{"formula": "Ba5Pd2Bi", "sg": "Fmmm", "case": "neutral Bi-on-Pd antisite, 32-atom cell", "xc": "r2SCAN", "mean outward shift of the defect site's first shell of neighbours [Å]": 0.130, "largest shift of a host atom [Å]": 0.231}
{"formula": "strontium calcium aluminum oxide SrCaAl4O8", "sg": "Imm2", "case": "neutral O monovacancy (site 2 of 3), periodic cell with 42 atoms", "xc": "HSE06", "mean outward shift of the defect site's first shell of neighbours [Å]": -0.247, "largest shift of a host atom [Å]": 0.280}